| compound | functional | remark | reaction energy E_rxn, non-interacting separate adsorbates [eV] |
|---|---|---|---|
| elementary step SiF3I* + * → SiF3* + I* on NbSi2(10-12) with Si termination | RPBE//rev-vdW-DF2 | not checked against measurements | -1.09 |